{"formula": "Ca5SbP2", "sg": "I4/mcm, No. 140", "case": "neutral Sb_Ca center (3-fold site), 32-atom cell, μ_i = μ_i(pure element)", "xc": "DFT-r2SCAN", "E_f [eV]": 1.9}